DFT results

Within PBEsol, a neutral Ge vacancy in Ti4Co7Ge6 (Im-3m) (34-atom cell, from the pure elements) is found to have a ΔEf of 2.99 eV.